DFT results

formula  space group  functional  result
CoCuAl3  I4mm  r2SCAN meta-GGA  atomic volume 12.7 Å³ per atom
AuCuIn  P-6m2, No. 187  LDA (VWN)  density of states within about 0.4 eV of the Fermi energy 0.270 states/eV per atom